Relaxed structures from a DFT study of P on As's site at the Ga core of the 30° Shockley partial in GaAs (F-43m)

They can include metastable forms and reference structures, such as a clean host or a free molecule. Learned potentials proposed many of the starting structures, and made any amorphous part.

The defect in the dipole's cell (As287Ga288P, charge +2), relaxed in r2SCAN:
576
Lattice="21.4436 -19.6645 0.9696 20.3312 19.6645 -0.8532 0 0 16.0337" pbc="T T T"
As 12.493 9.407 -0.363
Ga 28.725 10.221 -0.289
As 17.194 6.134 -0.187
As 24.152 6.122 -0.155
Ga 19.514 6.94 -0.155
Ga 26.459 6.935 -0.205
As 19.487 9.396 -0.17
As 26.427 9.387 -0.213
Ga 14.827 10.214 -0.238
Ga 21.803 10.206 -0.165
As 14.854 12.676 -0.21
Ga 24.114 13.477 -0.158
As 21.916 2.851 -0.072
Ga 17.261 3.681 -0.119
Ga 24.223 3.669 -0.097
As 21.804 12.663 -0.13
Ga 17.184 13.486 -0.141
As 17.251 15.945 -0.052
As 24.137 15.933 -0.082
Ga 22.029 0.398 0.046
Ga 19.581 16.777 -0.029
As 12.969 -0.456 0.141
Ga 15.215 0.414 0.053
Ga 26.866 -2.86 0.238
Ga 12.988 -2.918 0.287
As 29.296 -6.936 0.401
As 31.642 -3.587 0.392
Ga 10.731 -6.306 0.469
Ga 31.624 -6.07 0.494
As 10.758 -3.896 0.474
As 8.393 -7.009 0.592
Ga 6.101 -2.9 0.714
Ga 33.99 -2.802 0.858
As 6.141 -0.426 0.855
Ga 3.903 0.446 0.964
As 41.224 -0.423 1.097
Ga 38.934 0.412 1.163
As 4.219 2.887 1.202
As 34.155 -0.355 1.284
Ga 6.582 3.69 1.264
As 6.637 6.147 1.368
Ga 34.427 3.727 1.516
As 34.518 6.173 1.543
Ga 8.983 6.931 1.556
Ga 11.328 10.253 1.616
As 11.427 2.81 1.681
P 32.194 2.999 1.691
As 13.688 6.131 1.719
Ga 29.913 6.996 1.672
As 29.893 9.434 1.693
As 9.582 -0.622 1.762
Ga 13.743 3.675 1.797
As 27.625 6.132 1.789
Ga 16.015 6.945 1.803
Ga 22.992 6.935 1.849
As 15.999 9.403 1.78
As 22.96 9.39 1.836
Ga 18.323 10.212 1.831
Ga 25.271 10.2 1.799
As 25.263 12.653 1.828
As 18.434 2.858 1.91
As 25.386 2.854 1.911
Ga 20.747 3.67 1.92
Ga 27.684 3.675 1.852
As 20.679 6.124 1.858
As 18.338 12.671 1.867
Ga 20.657 13.486 1.884
Ga 23.026 16.775 1.95
As 23.221 -0.42 2.049
As 30.064 -0.394 1.951
Ga 25.523 0.4 2.01
As 20.71 15.945 1.97
As 16.278 -0.415 2.113
Ga 11.765 0.397 2.075
Ga 18.577 0.407 2.07
As 18.727 -16.789 2.211
Ga 21.039 -15.955 2.173
As 21.046 -3.685 2.191
Ga 16.411 -2.869 2.217
Ga 23.36 -2.873 2.193
As 21.108 -13.501 2.254
Ga 16.492 -12.68 2.315
Ga 23.429 -12.681 2.262
As 16.501 -10.227 2.339
As 23.454 -10.225 2.291
Ga 18.811 -9.41 2.293
Ga 25.779 -9.411 2.334
As 18.791 -6.955 2.276
As 25.773 -6.953 2.307
Ga 21.104 -6.141 2.259
As 14.117 -3.704 2.307
As 28.062 -3.672 2.285
Ga 30.383 -2.811 2.32
Ga 14.158 -6.159 2.353
Ga 28.1 -6.131 2.378
Ga 9.557 -3.01 2.405
Ga 32.174 0.723 2.364
As 30.45 -10.257 2.483
Ga 11.878 -9.442 2.468
As 11.863 -6.999 2.495
As 32.793 -6.935 2.533
Ga 7.235 -6.202 2.611
As 7.251 -3.757 2.664
Ga 7.494 0.417 2.743
Ga 35.132 -6.15 2.75
As 35.188 -3.688 2.839
Ga 37.542 -2.892 2.928
As 2.833 -0.423 2.972
Ga 0.549 0.422 3.035
As 37.788 -0.437 3.147
Ga 35.502 0.365 3.252
As 7.795 2.829 3.257
As 35.601 2.854 3.459
Ga 10.17 3.588 3.607
Ga 31.116 3.83 3.645
As 10.163 6.073 3.593
Ga 33.381 6.989 3.563
As 12.493 9.406 3.647
As 31.057 6.247 3.673
Ga 12.492 6.931 3.698
Ga 28.738 10.221 3.717
As 14.927 2.854 3.845
As 28.861 2.86 3.835
As 17.188 6.126 3.823
Ga 26.467 6.946 3.797
As 19.488 9.395 3.838
As 26.433 9.398 3.793
Ga 14.824 10.219 3.771
Ga 21.806 10.209 3.844
As 14.845 12.685 3.8
Ga 24.13 13.486 3.85
As 21.92 2.854 3.934
Ga 17.253 3.671 3.894
Ga 24.224 3.669 3.909
As 24.16 6.124 3.851
Ga 19.51 6.938 3.854
As 21.816 12.668 3.877
Ga 17.175 13.487 3.873
As 24.182 15.947 3.923
Ga 22.064 0.401 4.043
Ga 28.92 0.38 3.973
As 17.233 15.946 3.968
Ga 19.56 16.775 3.985
As 19.768 -0.417 4.064
As 26.633 -0.422 4.056
Ga 15.057 0.41 4.087
As 22.182 -16.781 4.172
Ga 17.565 -15.964 4.224
Ga 24.512 -15.949 4.181
As 17.58 -3.69 4.218
As 24.536 -3.69 4.22
Ga 19.882 -2.87 4.186
As 12.732 -0.436 4.197
As 17.64 -13.506 4.304
As 24.585 -13.495 4.27
Ga 19.95 -12.683 4.265
Ga 26.919 -12.682 4.332
As 19.968 -10.226 4.295
Ga 22.286 -9.41 4.291
As 15.33 -6.964 4.342
As 22.27 -6.954 4.273
Ga 17.634 -6.143 4.281
Ga 24.592 -6.145 4.296
Ga 12.941 -2.885 4.299
Ga 26.855 -2.867 4.254
As 13.052 -10.241 4.44
As 26.953 -10.221 4.352
Ga 15.352 -9.414 4.353
As 29.3 -6.933 4.408
As 31.662 -3.586 4.397
Ga 29.287 -9.406 4.46
Ga 10.672 -6.142 4.486
Ga 31.63 -6.069 4.499
As 10.637 -3.663 4.498
As 8.385 -6.995 4.6
Ga 6.171 -2.902 4.716
As 6.416 -0.438 4.814
Ga 34.038 -2.85 4.851
Ga 4.091 0.419 4.935
Ga 32.257 0.662 4.854
As 41.151 -0.424 5.127
Ga 38.862 0.415 5.205
As 4.248 2.875 5.2
As 34.373 -0.436 5.276
Ga 6.597 3.68 5.258
As 6.647 6.14 5.365
Ga 34.512 3.752 5.487
As 34.538 6.192 5.549
As 32.229 2.982 5.632
Ga 8.987 6.931 5.558
Ga 11.328 10.254 5.623
As 11.385 2.786 5.713
As 13.676 6.114 5.732
Ga 29.91 6.993 5.706
As 29.894 9.432 5.71
Ga 13.723 3.65 5.814
Ga 27.687 3.682 5.824
As 27.62 6.136 5.796
Ga 16.007 6.935 5.811
As 15.995 9.396 5.785
As 22.96 9.387 5.844
Ga 18.322 10.206 5.838
Ga 25.27 10.195 5.809
As 25.257 12.647 5.843
As 30.249 -0.351 5.942
As 18.439 2.858 5.915
As 25.387 2.855 5.917
Ga 20.751 3.67 5.927
As 20.681 6.124 5.865
Ga 22.994 6.933 5.854
As 18.341 12.666 5.871
Ga 20.66 13.485 5.887
Ga 23.033 16.781 5.943
Ga 18.595 0.407 6.042
Ga 25.49 0.4 6.047
As 20.717 15.944 5.967
As 16.303 -0.421 6.06
As 23.197 -0.422 6.075
As 18.708 -16.786 6.219
Ga 21.025 -15.954 6.182
As 21.044 -3.685 6.206
Ga 16.412 -2.874 6.21
Ga 23.357 -2.873 6.205
As 21.103 -13.499 6.264
Ga 16.506 -12.665 6.322
Ga 23.424 -12.675 6.271
As 23.453 -10.219 6.3
Ga 18.816 -9.404 6.305
Ga 25.781 -9.406 6.344
As 18.792 -6.951 6.29
As 25.78 -6.946 6.315
Ga 14.163 -6.163 6.347
Ga 21.104 -6.14 6.271
As 14.12 -3.71 6.284
As 28.08 -3.659 6.289
Ga 30.406 -2.785 6.317
Ga 11.626 0.386 6.271
As 16.508 -10.216 6.352
Ga 11.879 -9.446 6.443
As 11.866 -7.004 6.436
Ga 28.109 -6.122 6.385
As 30.451 -10.258 6.489
As 32.789 -6.934 6.544
Ga 7.229 -6.215 6.63
Ga 9.524 -3.008 6.622
As 7.225 -3.774 6.711
Ga 35.128 -6.151 6.772
As 35.175 -3.69 6.877
Ga 37.522 -2.88 6.95
As 2.871 -0.416 6.911
Ga 7.351 0.437 6.944
Ga 0.581 0.423 6.991
As 37.702 -0.419 7.203
As 9.516 -0.615 7.252
Ga 35.402 0.44 7.339
As 7.757 2.855 7.285
As 35.598 2.898 7.487
Ga 10.148 3.605 7.63
As 10.154 6.084 7.604
Ga 33.376 6.994 7.571
Ga 31.091 3.73 7.677
As 31.074 6.18 7.682
Ga 12.487 6.933 7.707
As 12.493 9.407 7.654
Ga 28.727 10.217 7.727
As 28.82 2.882 7.841
As 17.194 6.134 7.83
Ga 26.461 6.934 7.81
As 19.487 9.396 7.847
As 26.428 9.386 7.803
Ga 14.827 10.213 7.779
As 14.854 12.676 7.807
Ga 29.009 0.437 7.91
As 14.948 2.853 7.851
As 21.919 2.852 7.944
Ga 17.261 3.681 7.899
Ga 24.226 3.668 7.917
As 24.153 6.121 7.861
Ga 19.515 6.94 7.862
Ga 21.804 10.205 7.852
As 21.804 12.663 7.887
Ga 17.184 13.486 7.876
Ga 24.115 13.476 7.859
As 24.137 15.932 7.935
As 26.706 -0.41 8.033
As 17.251 15.945 7.965
Ga 19.58 16.777 7.988
As 19.727 -0.415 8.082
Ga 15.214 0.414 8.07
Ga 22.03 0.398 8.062
As 22.189 -16.781 8.17
Ga 17.575 -15.958 8.245
Ga 24.519 -15.953 8.178
As 17.563 -3.684 8.229
As 24.546 -3.683 8.226
Ga 19.87 -2.868 8.196
As 12.969 -0.457 8.158
As 17.641 -13.501 8.315
As 24.588 -13.498 8.269
Ga 19.952 -12.681 8.277
Ga 26.924 -12.693 8.333
As 19.973 -10.224 8.304
Ga 22.29 -9.408 8.302
As 22.276 -6.952 8.281
Ga 17.623 -6.139 8.292
Ga 24.598 -6.14 8.303
Ga 12.988 -2.918 8.304
Ga 26.867 -2.86 8.254
As 13.032 -10.222 8.449
As 26.953 -10.229 8.358
Ga 15.341 -9.412 8.363
As 15.315 -6.959 8.354
As 29.296 -6.937 8.418
As 31.643 -3.588 8.41
Ga 29.286 -9.411 8.467
Ga 10.731 -6.307 8.486
Ga 31.624 -6.071 8.51
As 10.758 -3.897 8.491
As 8.394 -7.012 8.608
Ga 6.101 -2.901 8.732
Ga 33.996 -2.812 8.874
As 6.14 -0.426 8.872
Ga 3.903 0.445 8.981
As 41.223 -0.423 9.114
Ga 38.932 0.412 9.179
As 4.217 2.887 9.218
As 34.162 -0.37 9.303
Ga 6.58 3.69 9.281
As 6.636 6.146 9.385
Ga 34.489 3.746 9.526
As 34.53 6.188 9.559
Ga 8.982 6.931 9.573
Ga 11.328 10.252 9.633
As 11.426 2.81 9.698
As 32.191 2.992 9.7
As 13.688 6.131 9.736
Ga 29.912 6.993 9.693
As 29.894 9.432 9.711
As 9.582 -0.622 9.78
Ga 13.742 3.675 9.814
As 27.625 6.132 9.807
Ga 16.015 6.945 9.819
As 15.999 9.403 9.797
Ga 18.323 10.212 9.848
Ga 25.272 10.199 9.816
As 25.263 12.652 9.845
As 18.436 2.858 9.926
As 25.387 2.854 9.928
Ga 20.75 3.67 9.937
Ga 27.686 3.676 9.869
As 20.68 6.124 9.875
Ga 22.993 6.934 9.866
As 22.962 9.389 9.853
As 18.338 12.671 9.884
Ga 20.657 13.486 9.901
As 30.047 -0.413 9.97
Ga 25.526 0.4 10.026
As 20.709 15.945 9.987
Ga 23.025 16.775 9.967
As 16.278 -0.415 10.13
As 23.223 -0.419 10.065
Ga 11.765 0.396 10.092
Ga 18.577 0.408 10.086
As 18.728 -16.789 10.228
Ga 21.04 -15.956 10.189
As 21.047 -3.684 10.208
Ga 16.411 -2.869 10.234
Ga 23.361 -2.872 10.21
As 21.108 -13.501 10.271
Ga 16.501 -12.669 10.332
Ga 23.429 -12.682 10.279
As 23.453 -10.226 10.308
Ga 18.815 -9.405 10.31
As 18.793 -6.952 10.293
As 25.77 -6.956 10.324
Ga 21.106 -6.139 10.276
As 14.118 -3.704 10.323
As 28.055 -3.681 10.301
Ga 30.375 -2.825 10.338
As 16.506 -10.219 10.356
Ga 25.778 -9.414 10.35
Ga 14.158 -6.159 10.37
Ga 28.096 -6.137 10.395
Ga 9.557 -3.011 10.422
Ga 32.17 0.652 10.405
As 30.449 -10.258 10.5
Ga 11.879 -9.443 10.485
As 11.863 -7 10.512
As 32.793 -6.935 10.55
Ga 7.236 -6.206 10.627
As 7.251 -3.76 10.681
Ga 35.132 -6.153 10.769
Ga 7.494 0.417 10.76
As 35.19 -3.693 10.858
Ga 37.542 -2.893 10.946
As 2.832 -0.423 10.989
Ga 0.548 0.423 11.051
As 37.789 -0.438 11.165
Ga 35.504 0.365 11.271
As 7.795 2.83 11.273
As 35.616 2.853 11.484
Ga 10.17 3.588 11.624
As 10.163 6.073 11.61
Ga 33.382 6.987 11.583
Ga 31.089 3.84 11.724
As 31.055 6.255 11.702
Ga 12.491 6.931 11.715
As 12.493 9.406 11.664
Ga 28.74 10.217 11.737
As 17.189 6.126 11.84
Ga 26.468 6.945 11.817
As 26.434 9.397 11.811
Ga 14.824 10.219 11.789
As 14.844 12.684 11.819
As 14.927 2.854 11.861
As 28.846 2.855 11.862
Ga 17.254 3.671 11.91
Ga 24.229 3.669 11.929
As 24.161 6.124 11.869
Ga 19.511 6.938 11.871
As 19.488 9.395 11.854
Ga 21.806 10.209 11.86
As 21.816 12.668 11.893
Ga 17.175 13.487 11.89
Ga 24.13 13.486 11.866
As 24.182 15.947 11.94
Ga 28.918 0.374 11.996
As 21.924 2.854 11.952
As 17.233 15.946 11.986
Ga 19.559 16.775 12.003
As 19.769 -0.417 12.081
As 26.63 -0.425 12.074
Ga 15.057 0.41 12.104
Ga 22.065 0.401 12.06
As 22.18 -16.781 12.191
Ga 17.575 -15.963 12.247
Ga 24.511 -15.95 12.199
As 17.58 -3.689 12.235
As 24.534 -3.691 12.237
Ga 19.883 -2.87 12.203
As 12.732 -0.436 12.214
As 17.642 -13.505 12.321
As 24.585 -13.496 12.287
Ga 19.952 -12.682 12.283
Ga 26.918 -12.683 12.349
As 19.969 -10.225 12.312
Ga 22.286 -9.41 12.309
As 22.269 -6.955 12.29
Ga 17.635 -6.143 12.298
Ga 24.591 -6.146 12.313
Ga 12.941 -2.885 12.316
Ga 26.853 -2.87 12.271
As 26.952 -10.222 12.369
Ga 15.352 -9.413 12.371
As 15.33 -6.964 12.359
As 29.3 -6.934 12.425
As 31.66 -3.586 12.415
As 13.052 -10.243 12.458
Ga 29.287 -9.407 12.477
Ga 10.672 -6.143 12.503
Ga 31.63 -6.07 12.517
As 10.637 -3.663 12.514
As 8.386 -6.997 12.618
Ga 6.171 -2.902 12.732
As 6.415 -0.438 12.83
Ga 34.038 -2.85 12.869
Ga 32.255 0.648 12.89
Ga 4.091 0.419 12.952
As 41.152 -0.423 13.144
Ga 38.863 0.416 13.223
As 4.248 2.875 13.217
As 34.38 -0.437 13.299
Ga 6.597 3.68 13.274
As 6.647 6.14 13.382
Ga 34.508 3.748 13.506
As 34.536 6.189 13.569
Ga 8.987 6.931 13.575
Ga 11.328 10.255 13.641
As 11.385 2.787 13.729
As 32.228 2.967 13.684
As 13.676 6.114 13.749
Ga 29.91 6.991 13.736
As 29.894 9.431 13.734
Ga 13.723 3.65 13.831
As 27.62 6.135 13.817
Ga 16.007 6.935 13.827
As 15.996 9.396 13.803
Ga 25.269 10.195 13.826
As 18.44 2.858 13.932
As 25.388 2.854 13.941
Ga 20.751 3.67 13.943
Ga 27.689 3.68 13.855
As 20.681 6.124 13.881
Ga 22.994 6.933 13.871
As 22.96 9.387 13.861
Ga 18.322 10.206 13.855
As 25.257 12.647 13.86
As 18.341 12.666 13.888
Ga 20.66 13.485 13.904
As 30.242 -0.356 13.967
As 20.717 15.944 13.984
Ga 23.033 16.781 13.959
As 16.303 -0.421 14.077
As 23.196 -0.422 14.093
Ga 18.595 0.407 14.058
Ga 25.488 0.4 14.065
As 18.707 -16.786 14.246
Ga 21.025 -15.954 14.204
As 21.043 -3.686 14.223
Ga 16.412 -2.874 14.227
Ga 23.356 -2.874 14.223
As 21.102 -13.499 14.282
Ga 16.504 -12.668 14.338
Ga 23.423 -12.675 14.289
As 23.453 -10.219 14.317
Ga 18.815 -9.405 14.322
As 18.791 -6.952 14.307
As 25.778 -6.947 14.332
Ga 21.104 -6.14 14.288
As 14.12 -3.71 14.301
As 28.077 -3.661 14.306
Ga 30.402 -2.789 14.335
Ga 11.626 0.386 14.287
As 16.507 -10.218 14.369
Ga 25.78 -9.406 14.361
Ga 14.163 -6.164 14.364
Ga 28.107 -6.124 14.402
As 30.451 -10.258 14.506
Ga 11.878 -9.447 14.46
As 11.866 -7.005 14.453
As 32.789 -6.933 14.561
Ga 7.229 -6.214 14.646
Ga 9.524 -3.008 14.639
As 7.225 -3.774 14.727
Ga 35.127 -6.148 14.791
As 35.172 -3.686 14.898
As 2.872 -0.416 14.928
Ga 37.521 -2.879 14.968
Ga 0.582 0.423 15.008
Ga 7.351 0.437 14.96
As 37.706 -0.419 15.221
As 9.516 -0.615 15.269
As 7.758 2.855 15.302
Ga 35.408 0.441 15.359
As 35.581 2.899 15.515
Ga 10.148 3.606 15.646
As 10.154 6.084 15.621
Ga 33.372 6.992 15.59
As 31.078 6.162 15.707
Ga 12.488 6.934 15.723
Ga 31.122 3.704 15.76
Ga 29.002 0.436 15.933
As 14.948 2.853 15.868
As 28.834 2.881 15.87
As 19.725 -0.415 16.099
As 26.702 -0.411 16.051
As 22.191 -16.782 16.189
Ga 24.521 -15.952 16.195
As 17.563 -3.685 16.246
As 24.545 -3.684 16.244
Ga 19.869 -2.868 16.213
Ga 17.562 -15.959 16.27
As 17.638 -13.503 16.333
As 24.589 -13.498 16.286
Ga 19.95 -12.682 16.294
As 19.971 -10.226 16.322
Ga 22.288 -9.409 16.319
As 22.276 -6.952 16.298
Ga 17.622 -6.141 16.309
Ga 24.597 -6.14 16.321
Ga 26.924 -12.693 16.35
As 26.953 -10.229 16.375
Ga 15.34 -9.414 16.38
As 15.315 -6.961 16.371
As 13.031 -10.223 16.467
Ga 29.286 -9.41 16.484
